Calculated properties

[PET-OMat-S (machine-learned potential)] ZnGaSn [Fmmm] (remark: doubtful: it relaxed to a cell whose proportions differ from the given one's by over 8%; without LO-TO splitting): highest Γ-point phonon frequency = 171 cm^-1
[HSE06 hybrid DFT] NaKTe [F-43m]: calculated band gap = 2.82 eV
[DD-r2SCANH] TiO2-II [Pbcn], -0.5% (001) biaxial strain: calculated direct gap Eg,dir = 4.392 eV; vs experiment: unstrained TiO2 (anatase, I41/amd): smallest direct gap = 3.5 eV
[mBEEF] ScPtPdIn [F-43m]: V/N = 17.3 Å³ per atom
[rev-vdW-DF2] HfReB2 [Amm2]: V/N = 11.1 Å³ per atom
[DFT (PBEsol)] Ge4SSe2Te [P4/mmm]: V/N = 22.1 Å³ per atom
[r2SCAN meta-GGA] HfZr2CN2 [Immm]: λe-ph = 0.544, mean free path of electrons at 300 K = 7.938 nm
[MS0] CdSnSTe [Pmm2]: V/N = 27.8 Å³ per atom
[HSE06+BSE] CdBiO2I [I4mm]: median ħω of optical transitions = 4.888 eV
[HSEsol] TiV4W [F-43m], +1% biaxial strain in the (001) plane: calculated band gap = 0.00 eV
[WC] CuAl2-type AgIn2: density of states within about 0.2 eV of the Fermi energy = 0.395 states/eV per atom
[revPBE0+SOC] MgZrF6 [R-3]: minimum optical phonon frequency ω_min at the Γ point (imaginary modes negative) = 38.60 cm^-1
[GFN1-xTB (tight binding)] InGa3P2As2 [P3m1]: V/N = 23.6 Å³ per atom
[r2SCAN meta-GGA] Ga2Sb4N3As3 [Pmm2], using the Ga2Al4N3As3 cell parameters: minimum optical phonon frequency ω_min at the Γ point (imaginary modes negative) = -199.7 cm^-1
[DFT (PBEsol)] Pb2CdSnS4 [R3m] (remark: doubtful: the gap is so narrow that the bands may be inverted): effective mass of electrons = 0.16 mₑ
[v2-sregTM] BaHfBi2 [R-3m]: density of states within about 0.2 eV of the Fermi energy = 0.229 states/eV per atom, mean Fermi speed = 5.533 10⁵ m/s
[SOGGA] La2PdIrIn4 [Amm2]: V/N = 22.5 Å³ per atom
[DFT-LDA] ZrAl2Si [I4/mmm] (remark: without LO-TO splitting): highest Γ-point phonon frequency = 340 cm^-1
[vdW-DF-cx] AuSnSb [P3m1] (remark: without LO-TO splitting): highest Γ-point phonon frequency = 135 cm^-1
[MACE-MPA-0+D3(BJ) (machine-learned potential)] LuTiNO2 [I212121]: formation energy from the elements = -2.88 eV/atom
[DFT (PBEsol)] KLi2P [Pmmn]: calculated density = 1.643 g/cc, ⟨dNN⟩ = 2.711 Å, lattice parameter a = 4.300 Å, unit-cell parameter b = 6.434 Å, unit cell dimension c = 6.133 Å, average of the 6 shortest interatomic distances from the P site = 2.519 Å
[DFT (PBEsol)] HfTiMoPt [P4mm]: V/N = 16.5 Å³ per atom
[DFT-LDA] V6Mo [R-3], +3% (0001) biaxial strain: calculated band gap = 0.00 eV
[DFT-LDA] MgSc3O [Pm-3m]: minimum optical phonon frequency ω_min at the Γ point (imaginary modes negative) = 200.2 cm^-1